HSE06 run on 2H-AlN, pair made of N-site S and Al-site Be, charge +1, spin 1/2, about Cs symmetry, nucleus: Be with 2 N at 1.63 Å and 1 S at 2.04 Å, part of the defect, 2.5 Å from the atom with the most spin finished: principal hyperfine value of Be-9, smallest in magnitude = 0.41 MHz, intermediate-magnitude principal ⁹Be hyperfine value = 2.39 MHz, principal ⁹Be hyperfine coupling largest in magnitude = 2.43 MHz
HSE06 run on C in Fd-3m, pair made of substitutional Mg and substitutional Be, charge 0, spin 1, about C3v symmetry, nucleus: Be with 6 C at 1.63 to 1.89 Å and 1 Mg at 1.90 Å, part of the defect, 3.47 Å from the atom with the most spin finished: principal hyperfine value of Be-9, smallest in magnitude = 0.35 MHz, intermediate-magnitude principal ⁹Be hyperfine value = 0.71 MHz, principal ⁹Be hyperfine coupling largest in magnitude = 0.71 MHz